An O atom (bonded to 2 In and 2 Zn; 2.94 Å from the defect) at an O vacancy (charge +2; the missing O was bonded to 2 In and 2 Zn; nearest metals In at 2.2 Å, Zn at 2.2 Å, In at 2.3 Å, Zn at 2.8 Å and Zn at 3.4 Å) in non-crystalline In-Zn oxide of metal composition In:Zn = 1:2 was studied in DFT-r2SCAN (remark: not checked against measurements; a learned potential made the glass; without the cell's charged background, about 0.2 eV higher per unit of positive charge; with the core hole its sign may differ), where its initial-state contribution to the O 1s binding energy shift from the average over O atoms in the defect-free film equals 0.62 eV and its initial-state O 1s core-level binding energy shift relative to the same atom in the defect-free structure equals 0.41 eV. An O atom (bonded to 1 In, 1 Ga and 2 Zn; to 1 Ga and 2 Zn without the defect; 3.55 Å from the defect) at interstitial H (charge -1; as a hydroxyl; nearest metals Zn at 2.5 Å, Ga at 2.5 Å, Zn at 2.5 Å, Ga at 2.7 Å and Zn at 3.0 Å) in amorphous oxide with a metal composition of In:Ga:Zn = 1:3:6 was studied in DFT-r2SCAN (remark: not checked against measurements; a learned potential made the glass; metals trap two of the electrons, and in HSE06 such forms are almost never as stable as charge +1; includes a lasting rearrangement of the glass; without the cell's charged background, about 0.2 eV higher per unit of positive charge; with the core hole its sign may differ), where its initial-state contribution to the O 1s binding energy shift from the average over O atoms in the defect-free film equals -0.04 eV and its initial-state O 1s core-level binding energy shift relative to the same atom in the defect-free structure equals 0.21 eV. An O atom (bonded to 1 In and 2 Ga; 2.84 Å from the defect) at interstitial H (charge -1; as H on metal; nearest metals Ga at 1.6 Å, Zn at 2.2 Å, Zn at 2.6 Å, Ga at 3.1 Å and Ga at 3.2 Å) in amorphous oxide with a metal composition of In:Ga:Zn = 1:2:1 was studied in DFT-r2SCAN (remark: not checked against measurements; a learned potential made the glass; usually not the lowest form at this charge; includes a lasting rearrangement of the glass; without the cell's charged background, about 0.2 eV higher per unit of positive charge; with the core hole its sign may differ), where its initial-state contribution to the O 1s binding energy shift from the average over O atoms in the defect-free film equals 0.05 eV and its initial-state O 1s core-level binding energy shift relative to the same atom in the defect-free structure equals 0.27 eV. Within DFT-r2SCAN, an O atom (bonded to 3 In and 1 Ga; 2.95 Å from the defect) at an O vacancy holding one H (charge +1; as H on metal; the missing O was bonded to 4 In; nearest metals In at 2.2 Å, In at 2.2 Å, In at 2.4 Å, In at 2.6 Å and In at 3.6 Å) in non-crystalline In-Ga oxide of metal composition In:Ga = 2:1 (remark: not checked against measurements; a learned potential made the glass; without the cell's charged background, about 0.2 eV higher per unit of positive charge; with the core hole its sign may differ) is found to have an initial-state contribution to the O 1s binding energy shift from the average over O atoms in the defect-free film of -0.27 eV and an initial-state O 1s core-level binding energy shift relative to the same atom in the defect-free structure of 0.02 eV. An O atom (bonded to 3 Ga; 3.84 Å from the defect) at an O vacancy (charge 0; the missing O was bonded to 2 Ga and 1 Zn; nearest metals Ga at 1.4 Å, Ga at 1.7 Å, Zn at 2.1 Å, Ga at 3.5 Å and Ga at 3.8 Å) in non-crystalline Ga-Zn oxide of metal composition Ga:Zn = 2:1 was studied in DFT-r2SCAN (remark: not checked against measurements; a learned potential made the glass; with the core hole its sign may differ), where its initial-state contribution to the O 1s binding energy shift from the average over O atoms in the defect-free film equals 0.63 eV and its initial-state O 1s core-level binding energy shift relative to the same atom in the defect-free structure equals 0.00 eV. An O atom (bonded to 2 In and 2 Zn; 2.85 Å from the defect) at an O vacancy holding two H (charge 0; as two H on metals; the missing O was bonded to 2 In, 1 Ga and 1 Zn; nearest metals In at 2.0 Å, Ga at 2.3 Å, Zn at 2.6 Å, In at 2.6 Å and Zn at 3.5 Å) in low-density a-InGaZnO4 model with ρ = 4.75 g·cm⁻³ was studied in DFT-r2SCAN (remark: not checked against measurements; a learned potential made the glass; includes a lasting rearrangement of the glass; with the core hole its sign may differ), where its initial-state contribution to the O 1s binding energy shift from the average over O atoms in the defect-free film equals 0.43 eV and its initial-state O 1s core-level binding energy shift relative to the same atom in the defect-free structure equals 0.30 eV. An O atom (bonded to 1 In, 1 Ga and 1 Zn; 2.86 Å from the defect) at an O vacancy (charge 0; the missing O was bonded to 1 Ga and 2 Zn; nearest metals Ga at 1.4 Å, Zn at 1.5 Å, Zn at 2.1 Å, Zn at 3.1 Å and In at 3.5 Å) in amorphous oxide with a metal composition of In:Ga:Zn = 2:1:3 was studied in DFT-r2SCAN (remark: not checked against measurements; a learned potential made the glass; with the core hole its sign may differ), where its initial-state contribution to the O 1s binding energy shift from the average over O atoms in the defect-free film equals -0.29 eV and its initial-state O 1s core-level binding energy shift relative to the same atom in the defect-free structure equals -0.01 eV. An O atom (bonded to 3 In; 3.82 Å from the defect) at interstitial H (charge +1; as a hydroxyl; nearest metals Zn at 2.4 Å, In at 2.6 Å, In at 2.7 Å, In at 2.8 Å and In at 3.4 Å) in amorphous oxide with a metal composition of In:Ga:Zn = 3:1:1 was studied in DFT-r2SCAN (remark: not checked against measurements; a learned potential made the glass; without the cell's charged background, about 0.2 eV higher per unit of positive charge; with the core hole its sign may differ), where its initial-state contribution to the O 1s binding energy shift from the average over O atoms in the defect-free film equals -0.10 eV and its initial-state O 1s core-level binding energy shift relative to the same atom in the defect-free structure equals 0.21 eV. An O atom (bonded to 2 In and 1 Ga; 3.65 Å from the defect) at an O vacancy holding one H (charge -1; as H on metal; the missing O was bonded to 1 In, 1 Ga and 2 Zn; nearest metals Ga at 1.8 Å, Zn at 1.8 Å, In at 2.4 Å, Zn at 2.4 Å and Ga at 2.6 Å) in amorphous oxide with a metal composition of In:Ga:Zn = 3:2:1 was studied in DFT-r2SCAN (remark: not checked against measurements; a learned potential made the glass; it may ionize in a larger cell; metals trap two of the electrons, and in HSE06 such forms are almost never as stable as charge +1; without the cell's charged background, about 0.2 eV higher per unit of positive charge; with the core hole its sign may differ), where its initial-state contribution to the O 1s binding energy shift from the average over O atoms in the defect-free film equals -0.23 eV and its initial-state O 1s core-level binding energy shift relative to the same atom in the defect-free structure equals -0.31 eV. Within DFT-r2SCAN, an O atom (bonded to 1 In and 2 Ga; 3.25 Å from the defect) at an O vacancy (charge 0; the missing O was bonded to 3 Ga; nearest metals Ga at 1.5 Å, Ga at 1.8 Å, Ga at 2.4 Å, Ga at 2.9 Å and In at 3.6 Å) in non-crystalline In-Ga oxide of metal composition In:Ga = 1:5 (remark: not checked against measurements; a learned potential made the glass; with the core hole its sign may differ) is found to have an initial-state contribution to the O 1s binding energy shift from the average over O atoms in the defect-free film of -0.19 eV and an initial-state O 1s core-level binding energy shift relative to the same atom in the defect-free structure of -0.33 eV. An O atom (bonded to 2 In and 1 Ga; 3.94 Å from the defect) at an O vacancy (charge +2; the missing O was bonded to 1 In and 2 Ga; nearest metals In at 2.0 Å, Ga at 2.3 Å, Ga at 2.5 Å, Ga at 3.5 Å and Ga at 3.7 Å) in amorphous oxide with a metal composition of In:Ga:Zn = 2:3:1 was studied in DFT-r2SCAN (remark: not checked against measurements; a learned potential made the glass; includes a lasting rearrangement of the glass; without the cell's charged background, about 0.2 eV higher per unit of positive charge; with the core hole its sign may differ), where its initial-state contribution to the O 1s binding energy shift from the average over O atoms in the defect-free film equals -0.46 eV and its initial-state O 1s core-level binding energy shift relative to the same atom in the defect-free structure equals 0.00 eV. Within DFT-r2SCAN, an O atom (bonded to 2 In and 2 Zn; 3.56 Å from the defect) (the higher in shift of 2 such) at an O vacancy (charge +2; the missing O was bonded to 1 In and 2 Zn; nearest metals Zn at 2.0 Å, Zn at 2.1 Å, In at 2.2 Å, Zn at 3.4 Å and Zn at 3.6 Å) in non-crystalline In-Zn oxide of metal composition In:Zn = 1:1 (remark: not checked against measurements; a learned potential made the glass; without the cell's charged background, about 0.2 eV higher per unit of positive charge; with the core hole its sign may differ) is found to have an initial-state contribution to the O 1s binding energy shift from the average over O atoms in the defect-free film of 0.31 eV and an initial-state O 1s core-level binding energy shift relative to the same atom in the defect-free structure of -0.09 eV.